DFT results

DFT (r2SCAN) run on MnFeCoGe (space group F-43m) finished: electrons per atom (filled shells, Ge 4s) = 1.4, band centre from the Fermi level (filled shells, Ge 4s) = -10.21 eV, electrons per atom (filled shells, Ge 4p) = 3.4, band centre from the Fermi level (filled shells, Ge 4p) = -4.68 eV
DFT (r2SCAN) run on Pd8Si2As (space group C2/m) finished: width of hyperbolic range = 0.00 eV, mean interband ε2 from 800 to 2500 nm = 27
hybrid DFT (HSE06) run on BaInIrO6 (space group P312) finished: sizes of the largest moments within atomic spheres (Ir) = 0.74 μB, sizes of the largest moments within atomic spheres (O) = 0.23 μB
r²SCAN + SOC run on Rb4Sn3Cl10 (space group I4/mmm) finished: valence spin splitting = 0.00 meV, valence spin splitting coefficient α = 0.00 eV Å, conduction spin splitting = 0.00 meV, conduction spin splitting coefficient α = 0.00 eV Å
DFT (r2SCAN) run on TaNiB (space group P21/m) finished: volume = 10.9 Å³ per atom
DFT (r2SCAN) run on Sr2Mg3AgSn4 (space group P-4m2) finished: interband ε2 (0.5 eV) = 38, interband ε2 (0.75 eV) = 17, interband ε2 (1 eV) = 12, interband ε2 (1.25 eV) = 7.5, interband ε2 (1.5 eV) = 11, interband ε2 (2 eV) = 16
DFT (r2SCAN) run on Nd2CuO4 (neodymium cuprate) (space group Cmce) finished: shear modulus = 63.9 GPa, Young's modulus = 167 GPa, Poisson ratio = 0.31, density = 7.54 g/cm³, hydrostatic bulk modulus = 143 GPa, universal anisotropy index = 0.59 [lab value: Nd2CuO4 (tetragonal, I4/mmm): density 7.3 g/cm³]
r²SCAN+U run on CaCu(CO3)2 (space group P-1) finished: site moments (Cu) = 0.74 μB
DFT (r2SCAN) run on Zr5SbAs2 (space group I4/mcm) finished: mean Bader basin volume (Zr) = 17.3 Å³, mean Bader basin volume (Sb) = 30.8 Å³, mean Bader basin volume (As) = 23.0 Å³
DFT (r2SCAN) run on Y4Pd12Zn (space group Im-3m) finished: mean Bader charge (Y) = 1.77 e, mean Bader charge (Pd) = -0.62 e, mean Bader charge (Zn) = 0.32 e
DFT (r2SCAN) run on HfVCu2Ge4 (space group P4mm) finished: states at Fermi level with spin-orbit coupling = 0.21 per eV per atom
r²SCAN+U shifted to the HSE06 gap run on Ca2NiMnCm2O8 (space group Cm) finished: refractive index at long wavelengths = 2.26, electronic permittivity = 5.11, refractive index at 589 nm = 2.39, birefringence at long wavelengths = 0.059, birefringence at 589 nm = 0.114, Abbe number = 9.8
r²SCAN+rVV10 run on TlGaGeTe3 (space group Cmcm) finished: interband ε2 (0.5 eV) = 0.06, interband ε2 (0.75 eV) = 2.9, interband ε2 (1 eV) = 5.6, interband ε2 (1.25 eV) = 3.8, interband ε2 (1.5 eV) = 4.6, interband ε2 (2 eV) = 18
DFT (r2SCAN) run on Pd8BiP2 (space group C2/m) finished: nearest neighbours (Pd–P) = 2.34 Å, nearest neighbours (Pd–Bi) = 2.77 Å
r²SCAN+rVV10 run on C12H8Cl2FeO4S8 (space group P-1) finished: hole mass (at 9° from a) = 0.32 m_e, hole mass (at 19° from b) = 1.4 m_e, hole mass (normal to the ab plane) = 14 m_e
DFT (r2SCAN) run on pyrite-type silicon diarsenide (space group Pa-3) finished: states at the Fermi level = 0.15 per eV per atom
DFT (r2SCAN) run on LaPdAs (space group P63/mmc) finished: sunlight absorbed by an opaque piece = 54 %, daylight through a 10 nm film = 27 %, width of hyperbolic range = 0.00 eV, mean interband ε2 from 800 to 2500 nm = 5.1
r²SCAN shifted to the HSE06 gap run on CsFeUN3 (space group P21/m) finished: refractive index at long wavelengths = 2.89, electronic permittivity = 8.33, refractive index at 589 nm = 2.19, birefringence at long wavelengths = 1.269, birefringence at 589 nm = 0.467, onset of direct absorption at 1 per μm = 1.48 eV
hybrid DFT (HSE06) run on Ca2Fe2O5 (dicalcium ferrite) (space group Pbam) finished: calculated least direct gap = 3.77 eV
hybrid DFT (HSE06) run on In3VO6 (space group R-3) finished: calculated least direct gap = 1.88 eV
DFT (r2SCAN) run on Ti2NiCu3 (space group Fddd) finished: field gradient Vzz (Ti) = 1.97 ×10²¹ V/m², field gradient's asymmetry (Ti) = 0.13, quadrupole coupling size (Ti) = 11.8 MHz, highest NQR line (Ti) = 2.52 MHz, field gradient Vzz (Ni) = 0.87 ×10²¹ V/m², field gradient's asymmetry (Ni) = 0.49
DFT (r2SCAN) run on In4Sn5Bi (space group P4/mmm) finished: permittivity at 633 nm (ε1) = -35, permittivity at 633 nm (ε2) = 25
hybrid DFT (HSE06) run on HgGeF5 (space group P-1) finished: calculated least direct gap = 4.22 eV, calculated band gap with spin-orbit coupling = 3.68 eV, calculated least direct gap with spin-orbit coupling = 4.21 eV
r²SCAN+rVV10 run on La2SnSe4 (space group C2/m) finished: distance to the next valence band = 1.00 eV